CrMoPt$_2$Ni$_{12}$ in Cmmm by PBEsol → energy of mixing from CrPtNi6 and MoPtNi6 in the Fmmm structure 2.577 meV/atom, Poisson's ratio (Hill average) 0.318, longitudinal speed of sound in a polycrystal 5.722 km/s, transverse speed of sound in a polycrystal 2.956 km/s, elastic Debye temperature 438.6 K
CaCoPdGe2 in I-4m2 by r2SCAN → density of states within about 0.2 eV of the Fermi level 0.442 states/eV per atom, spin polarisation near the Fermi level 12.67 %, largest spin moment on one atom 1.157 μB